Compound	Space group	Functional	Result
ordered Cs1.5Na0.5ZnF4	P-3m1	r2SCAN	⟨V_Bader⟩(Cs) 34.3 Å3; ⟨V_Bader⟩(Na) 8.2 Å3; ⟨V_Bader⟩(Zn) 11.3 Å3; ⟨V_Bader⟩(F) 17.1 Å3
Ag4InAl2	P3m1	r2SCAN	⟨V_Bader⟩(Ag) 19.7 Å3; ⟨V_Bader⟩(In) 19.8 Å3; ⟨V_Bader⟩(Al) 12.7 Å3
BaMg13	Fm-3c	r2SCAN	⟨V_Bader⟩(Ba) 34.3 Å3; ⟨V_Bader⟩(Mg) 25.4 Å3
Ba5AgZn2	I4/mcm	r2SCAN	⟨V_Bader⟩(Ba) 38.6 Å3; ⟨V_Bader⟩(Ag) 53.1 Å3; ⟨V_Bader⟩(Zn) 39.0 Å3
CaCo2Ga2	I4/mmm	r2SCAN	⟨V_Bader⟩(Ca) 13.6 Å3; ⟨V_Bader⟩(Co) 16.1 Å3; ⟨V_Bader⟩(Ga) 19.0 Å3
Mo2Rh3Pt3	Pm	r2SCAN	⟨V_Bader⟩(Mo) 12.4 Å3; ⟨V_Bader⟩(Rh) 14.3 Å3; ⟨V_Bader⟩(Pt) 16.4 Å3
NaLi2TlF6	R3	r2SCAN	⟨V_Bader⟩(Na) 8.1 Å3; ⟨V_Bader⟩(Li) 3.0 Å3; ⟨V_Bader⟩(Tl) 15.3 Å3; ⟨V_Bader⟩(F) 14.6 Å3
MnPd2Te3	P2_1/m	r²SCAN+rVV10	⟨V_Bader⟩(Mn) 12.7 Å3; ⟨V_Bader⟩(Pd) 18.8 Å3; ⟨V_Bader⟩(Te) 30.3 Å3